First-principles data

- CaY4Sb4Te (I4/mmm), H interstitial: PBEsol binding energy of an extra hydrogen atom to the host lattice -0.64 eV, relaxation volume of one H interstitial 0.7 Å³, change in total cell magnetisation on addition of one hydrogen atom 0.00 Bohr magnetons
- Y5Hf3N8 (R-3m), H interstitial: r2SCAN binding energy of an extra hydrogen atom to the host lattice -0.65 eV, relaxation volume of one H interstitial 3.8 Å³, change in total cell magnetisation on addition of one hydrogen atom 0.00 Bohr magnetons
- Pb7InTe8 (Fm-3m), H interstitial: r2SCAN+rVV10 binding energy of an extra hydrogen atom to the host lattice -0.49 eV, relaxation volume of one H interstitial 18.2 Å³, change in total cell magnetisation on addition of one hydrogen atom 0.00 Bohr magnetons
- Y2NiZn (Amm2), H interstitial: MS2 (remark: in a cell of 8 atoms) binding energy of an extra hydrogen atom to the host lattice 0.79 eV, relaxation volume of one H interstitial 1.3 Å³
- Y3Co8Ge (P63/mmc), H interstitial: r2SCAN binding energy of an extra hydrogen atom to the host lattice 0.34 eV, relaxation volume of one H interstitial 6.1 Å³, change in total cell magnetisation on addition of one hydrogen atom 0.82 Bohr magnetons, decrease in total magnetic moment on adding one H atom -0.82 Bohr magnetons
- HoCo2P2 (I4/mmm), interstitial H: r2SCAN (remark: 4f moments left out) binding energy of an extra hydrogen atom to the host lattice -0.93 eV, relaxation volume of one H interstitial 3.4 Å³, change in total cell magnetisation on addition of one hydrogen atom 0.02 Bohr magnetons
- Ni2GeSi (Pmn21), H interstitial: r2SCAN binding energy of an extra hydrogen atom to the host lattice -1.00 eV, relaxation volume of one H interstitial 3.2 Å³, change in total cell magnetisation on addition of one hydrogen atom 0.00 Bohr magnetons
- La2YPt2 (R-3), H interstitial: r2SCAN binding energy of an extra hydrogen atom to the host lattice 0.97 eV, relaxation volume of one H interstitial -2.4 Å³, change in total cell magnetisation on addition of one hydrogen atom 0.00 Bohr magnetons
- Ti9Nb9Zn17Ga37 (Immm), H interstitial: r2SCAN binding energy of an extra hydrogen atom to the host lattice -1.27 eV, relaxation volume of one H interstitial 5.3 Å³, change in total cell magnetisation on addition of one hydrogen atom 0.00 Bohr magnetons
- Ta2GaN (P63/mmc), H interstitial: r2SCAN binding energy of an extra hydrogen atom to the host lattice -0.63 eV, relaxation volume of one H interstitial 2.4 Å³, change in total cell magnetisation on addition of one hydrogen atom 0.00 Bohr magnetons
- ReAlGe (P4/nmm), H interstitial: r2SCAN (remark: may include the filling of a band) binding energy of an extra hydrogen atom to the host lattice -1.17 eV
- Sc6Nb3C8 (P-31m), H interstitial: r2SCAN binding energy of an extra hydrogen atom to the host lattice 1.41 eV, relaxation volume of one H interstitial -1.8 Å³, change in total cell magnetisation on addition of one hydrogen atom -0.87 Bohr magnetons
- BeGa2SnP4 (I-4), interstitial H: r2SCAN binding energy of an extra hydrogen atom to the host lattice -1.74 eV, relaxation volume of one H interstitial 5.7 Å³, change in total cell magnetisation on addition of one hydrogen atom 1 Bohr magnetons
- Lu3Y4Pd4 (I4/mmm), interstitial H: r2SCAN binding energy of an extra hydrogen atom to the host lattice 1.17 eV, relaxation volume of one H interstitial 2.3 Å³, change in total cell magnetisation on addition of one hydrogen atom 0.74 Bohr magnetons
- NaSc3Ga4Hf2N10 (R3m), H interstitial: r2SCAN binding energy of an extra hydrogen atom to the host lattice 1.04 eV, relaxation volume of one H interstitial -0.6 Å³, change in total cell magnetisation on addition of one hydrogen atom 0.00 Bohr magnetons
- TaGeAs (C2/m), H interstitial: r2SCAN binding energy of an extra hydrogen atom to the host lattice -0.20 eV, relaxation volume of one H interstitial 1.6 Å³, change in total cell magnetisation on addition of one hydrogen atom 0.00 Bohr magnetons
- Co3NiBe4 (Im-3m), H interstitial: r2SCAN binding energy of an extra hydrogen atom to the host lattice -0.18 eV, relaxation volume of one H interstitial 2.4 Å³, change in total cell magnetisation on addition of one hydrogen atom 0.00 Bohr magnetons
- Fe3CoRh4 (Im-3m), H interstitial: r2SCAN binding energy of an extra hydrogen atom to the host lattice -0.62 eV, relaxation volume of one H interstitial 3.0 Å³, change in total cell magnetisation on addition of one hydrogen atom -0.61 Bohr magnetons, decrease in total magnetic moment on adding one H atom 0.61 Bohr magnetons
- Th3Pt3Sb4 (I-43d), H interstitial: r2SCAN binding energy of an extra hydrogen atom to the host lattice -1.21 eV, relaxation volume of one H interstitial 4.7 Å³, change in total cell magnetisation on addition of one hydrogen atom 0.00 Bohr magnetons
- BiIn4Te3 (R-3m), H interstitial: r2SCAN+rVV10 (remark: in a cell of 24 atoms) binding energy of an extra hydrogen atom to the host lattice -0.83 eV, relaxation volume of one H interstitial 12.2 Å³
- Ca6RuPd2 (P-62m), H interstitial: r2SCAN binding energy of an extra hydrogen atom to the host lattice 1.06 eV, relaxation volume of one H interstitial 2.1 Å³, change in total cell magnetisation on addition of one hydrogen atom 0.00 Bohr magnetons
- SrTh3Al8 (Pmmn), interstitial H: r2SCAN binding energy of an extra hydrogen atom to the host lattice 0.57 eV, relaxation volume of one H interstitial -1.7 Å³, change in total cell magnetisation on addition of one hydrogen atom 0.00 Bohr magnetons
- Cu3AuSn (P213), interstitial H: r2SCAN binding energy of an extra hydrogen atom to the host lattice 0.14 eV, relaxation volume of one H interstitial 2.5 Å³, change in total cell magnetisation on addition of one hydrogen atom 0.00 Bohr magnetons
- Zr5In7Ga5Sn3 (Cccm), H interstitial: r2SCAN binding energy of an extra hydrogen atom to the host lattice -0.86 eV, relaxation volume of one H interstitial 3.8 Å³, change in total cell magnetisation on addition of one hydrogen atom 0.00 Bohr magnetons
- W2N (P63/mmc), H interstitial: r2SCAN binding energy of an extra hydrogen atom to the host lattice -0.22 eV, relaxation volume of one H interstitial 1.2 Å³, change in total cell magnetisation on addition of one hydrogen atom 0.00 Bohr magnetons
- Ta2NbB6 (P6/mmm), H interstitial: PBEsol binding energy of an extra hydrogen atom to the host lattice -2.26 eV, relaxation volume of one H interstitial 2.8 Å³, change in total cell magnetisation on addition of one hydrogen atom 0.00 Bohr magnetons
- Ru4IrSi5 (R-3m), H interstitial: r2SCAN (remark: sensitive to the k-mesh) binding energy of an extra hydrogen atom to the host lattice -1.62 eV
- Fe5Co2Pd5 (P4/mmm), interstitial H: r2SCAN binding energy of an extra hydrogen atom to the host lattice -0.21 eV, relaxation volume of one H interstitial 2.8 Å³, change in total cell magnetisation on addition of one hydrogen atom -0.19 Bohr magnetons, decrease in total magnetic moment on adding one H atom 0.19 Bohr magnetons
- ScCr6Te8 (P-3m1), interstitial H: r2SCAN+rVV10 binding energy of an extra hydrogen atom to the host lattice -1.04 eV, relaxation volume of one H interstitial -0.5 Å³, change in total cell magnetisation on addition of one hydrogen atom -1 Bohr magnetons
- TiZnGa2 (P4/mmm), H interstitial: r2SCAN binding energy of an extra hydrogen atom to the host lattice -0.69 eV, relaxation volume of one H interstitial 2.6 Å³, change in total cell magnetisation on addition of one hydrogen atom 0.00 Bohr magnetons
- La12ScPd11AgSn11 (Amm2), H interstitial: r2SCAN binding energy of an extra hydrogen atom to the host lattice 1.05 eV, relaxation volume of one H interstitial 0.8 Å³, change in total cell magnetisation on addition of one hydrogen atom -0.99 Bohr magnetons
- Ti6V7C12 (R-3), interstitial H: r2SCAN binding energy of an extra hydrogen atom to the host lattice 0.54 eV, relaxation volume of one H interstitial 0.4 Å³, change in total cell magnetisation on addition of one hydrogen atom 0.00 Bohr magnetons